Computed values

With rev-vdW-DF2, we obtain for atomic Ru adsorbed on Ru(0001) precovered with 3.9 CO per nm² (1.02 nm² cell) a shortest Ru(adsorbate)–Ru(surface) bond length of 2.37 angstrom.